{"compound": "Ba3 O9 Pb2 Sc1", "space_group": "P-3m1, #164", "method": "r²SCAN", "density of states N(E) averaged over approximately EF ± 0.4 eV [states/eV per atom]": 0.682}
{"compound": "Al5 Cr1", "space_group": "C2/c, #15", "system": "Mo-for-Cr substitution (Mo_Cr), 1 in every 6 substituted", "method": "DFT-LDA", "density of states N(E) averaged over approximately EF ± 0.4 eV [states/eV per atom]": 0.354}
{"compound": "Ca1 Pd4 Sb3 Sr2", "space_group": "C222, #21", "system": "Au-for-Pd substitution (Au_Pd) (site 2 of 3), 1 in every 12 substituted", "method": "r2SCAN-L", "density of states N(E) averaged over approximately EF ± 0.4 eV [states/eV per atom]": 0.435}
{"compound": "Ag1 Pd1 Sr2", "space_group": "P2_1/m, #11", "system": "neutral O interstitial (O_i), simulation box of 32 atoms", "method": "GGA-PBEsol", "density of states N(E) averaged over approximately EF ± 0.4 eV [states/eV per atom]": 0.431}
{"compound": "Nb2GaC MAX phase", "system": "Fe-for-Ga substitution (Fe_Ga), Fe doping level: 12.5%", "method": "rev-vdW-DF2", "density of states N(E) averaged over approximately EF ± 0.4 eV [states/eV per atom]": 0.430, "DOS spin polarization near EF [%]": -2.99, "largest on-site spin moment [μ_B]": 2.520}
{"compound": "In1 Rh2 Y2", "space_group": "C2/m, #12", "method": "HSE", "density of states N(E) averaged over approximately EF ± 0.4 eV [states/eV per atom]": 0.483}
{"compound": "ScAl2Si2", "space_group": "P-3m1", "method": "GGA-PBEsol", "density of states N(E) averaged over approximately EF ± 0.4 eV [states/eV per atom]": 0.338}
{"compound": "CoCuSn4", "space_group": "P4/mmm", "system": "Ni substituting for Cu, 1 in 4", "method": "r²SCAN", "density of states N(E) averaged over approximately EF ± 0.4 eV [states/eV per atom]": 0.408}